Q: What does DFT-PBEsol give for Hf$_{2}$VAu (P4/mmm, tetragonal)?
A: The DOS near E$_{F}$ (about ±0.2 eV) is 1.089 states/eV per atom, the ⟨v$_{F}$⟩ is 3.156 10⁵ m/s, the Hill shear modulus is 37.35 GPa, the polycrystalline Young's modulus (Hill) is 103.4 GPa, the C$_{11}$ is 177.0 GPa and the C$_{12}$ is 146.2 GPa.

Task: estimate the hybrid DFT (HSE06) result for YHf$_{2}$N$_{3}$ (P$\bar{3}$m1, trigonal) (+1% uniaxial strain along [0001]).
Answer: DOS near E$_{F}$ (about ±0.2 eV) 0.211 states/eV per atom, E$_{strain}$ 1.564 meV per atom and uniaxial stress σ (positive in tension) 4.110 GPa

Task: estimate the DFT (LDA) result for Ta3Sb2 (R-3m) (on the lattice of Sc3Sb2).
Answer: DOS near E$_{F}$ (about ±0.2 eV) 0.734 states/eV per atom

Task: estimate the hybrid DFT (HSE06) result for HfAg$_{2}$Zn (Fm$\bar{3}$m, cubic).
Answer: DOS near E$_{F}$ (about ±0.2 eV) 0.310 states/eV per atom, ⟨v$_{F}$⟩ 7.385 10⁵ m/s, Hill shear modulus 28.09 GPa, polycrystalline Young's modulus (Hill) 78.01 GPa, C$_{11}$ 126.5 GPa and C$_{12}$ 111.9 GPa

Q: What does hybrid DFT (HSE06) give for Sr$_{2}$NiCuSb$_{2}$ (P$\bar{6}$m2, hexagonal) (+2.4% biaxial strain in the (0001) plane)?
A: The DOS near E$_{F}$ (about ±0.2 eV) is 0.294 states/eV per atom, the E$_{strain}$ is 13.44 meV per atom and the mean in-plane normal stress in the tension-positive convention is 3.304 GPa.

Task: estimate the BEEF-vdW result for TiNb2Ru3 (P4/mmm).
Answer: DOS near E$_{F}$ (about ±0.2 eV) 1.025 states/eV per atom

Q: What does HISS give for ZrCuAl2 (P4/mmm)?
A: The DOS near E$_{F}$ (about ±0.2 eV) is 0.277 states/eV per atom, the ⟨v$_{F}$⟩ is 7.427 10⁵ m/s, the Hill shear modulus is 81.05 GPa, the polycrystalline Young's modulus (Hill) is 197.6 GPa, the C$_{11}$ is 199.3 GPa and the C$_{12}$ is 81.77 GPa.

Task: estimate the DFT (LDA) result for V4AuSiC2 (P-6m2).
Answer: DOS near E$_{F}$ (about ±0.2 eV) 0.635 states/eV per atom